formula	symmetry	system	method	remark	enthalpy of solution from the pure element [eV]
EuZn2Ge2	P4/nmm	dilute limit of Se doping	r2SCAN	it replaces Ge; with a chemical potential of -0.06 eV for the replaced atom	-0.64